Computed values

HSE06 gives cristobalite-like germanium(IV) selenide [I-42d, #122] a clamped-ion dielectric permittivity ε(∞) of 6.53, an index of refraction of 2.55, a birefringence of 0.072, an electronic zero-frequency reflectivity R(0) of 0.191 and an optical polarizability of 12.5 Å³ per formula unit. In experiments on GeSe2 (phase not stated), the refractive index is 3.32 (at 589 nm, greatest principal value).
r2SCAN and r2SCAN+rVV10 predicts that La3AlSe6 [Cmc21] has a clamped-ion dielectric permittivity ε(∞) of 6.31, an ionic permittivity of 6.69, an index of refraction of 2.51, a birefringence of 0.053, an electronic zero-frequency reflectivity R(0) of 0.185 and an optical polarizability of 44.5 Å³ per formula unit.
HSE06 gives Ga1 O1 P1 S3 [P1, #1] a clamped-ion dielectric permittivity ε(∞) of 4.22, an index of refraction of 2.05, a birefringence of 0.256, an electronic zero-frequency reflectivity R(0) of 0.119 and an optical polarizability of 15.7 Å³ per formula unit.
r2SCAN+rVV10 and HSE06 predicts that Cs2Mn3Te4 [Ibam] has a clamped-ion dielectric permittivity ε(∞) of 5.13, an ionic permittivity of 2.73, an index of refraction of 2.27, a birefringence of 0.131, an electronic zero-frequency reflectivity R(0) of 0.150 and an optical polarizability of 43.2 Å³ per formula unit.
HSE06 predicts that As1 Co1 O4 [I41md, #109] has a clamped-ion dielectric permittivity ε(∞) of 5.23, an index of refraction of 2.29, a birefringence of 0.199, an electronic zero-frequency reflectivity R(0) of 0.153 and an optical polarizability of 7.50 Å³ per formula unit.
HSE06 predicts that B1 K2 Na1 P2 [C2/m, #12] has a clamped-ion dielectric permittivity ε(∞) of 4.11, an index of refraction of 2.03, a birefringence of 0.287, an electronic zero-frequency reflectivity R(0) of 0.115 and an optical polarizability of 19.4 Å³ per formula unit.
HSE06 gives In1 Mg2 N4 Nb1 [Pmn21, #31] a clamped-ion dielectric permittivity ε(∞) of 5.22, an index of refraction of 2.28, a birefringence of 0.182, an electronic zero-frequency reflectivity R(0) of 0.153 and an optical polarizability of 15.3 Å³ per formula unit.
HSE06 predicts that Mg3MnO4 [I4/mmm] has a clamped-ion dielectric permittivity ε(∞) of 3.40, an index of refraction of 1.84, a birefringence of 0.027, an electronic zero-frequency reflectivity R(0) of 0.088 and an optical polarizability of 8.32 Å³ per formula unit.